{"compound": "OH-terminated a-MoO3 (4.1 OH/nm²) as a model for molybdenum native oxide", "system": "MoCl5 adsorbed on a full inhibitor layer of aniline (bound by aniline + OH* → C6H6N* + H2O; 2.7 per nm²), 1.46 nm² supercell", "method": "r²SCAN+rVV10", "remark": "one patch of a glass that a learned potential made", "shortest distance from the molecule's Mo to the surface's O [Å]": 2.06, "height of the precursor's Mo above the undisturbed layer's top heavy atom [Å]": -1.6, "net Bader charge of the adsorbed molecule [e]": -0.13}
{"compound": "a-SiO2 (4.1 OH/nm²)", "system": "MoO2Cl2 adsorbed on a full inhibitor layer of aniline (bound by aniline + OH* → C6H6N* + H2O; 3.4 per nm²), less one molecule per cell,, 1.45 nm² supercell", "method": "r²SCAN+rVV10", "remark": "one patch of a glass that a learned potential made; the slab has a lower form", "shortest distance from the molecule's Mo to the surface's O [Å]": 2.48, "height of the precursor's Mo above the undisturbed layer's top heavy atom [Å]": -1.8, "net Bader charge of the adsorbed molecule [e]": -0.08}
{"compound": "amorphous TiO2 with 4.1 OH per nm²", "system": "MoOCl4 adsorbed, 1.46 nm² cell", "method": "r²SCAN+rVV10", "remark": "one patch of a glass that a learned potential made", "shortest distance from the molecule's Mo to the surface's O [Å]": 2.28, "shortest distance from the molecule's Cl to the surface's Ti [Å]": 2.75, "elongation of the molecule's most stretched Mo-Cl bond on adsorption [%]": 5, "net Bader charge of the adsorbed molecule [e]": -0.02}